When LiBaP3O9·3H2O in P-1 is calculated with an optimally tuned hybrid with spin-orbit coupling, the calculated band gap Eg is 10.14 eV.
We ran r2SCAN on Al3Mn2 in P4132, #213 and found that its mass density is 4.54 g/cm³, its energy above the convex hull of competing phases is 92 meV per atom, its cohesive energy is 3.65 eV atom⁻¹ and its electronic density of states at the Fermi level N(EF) is 0.42 per eV per atom.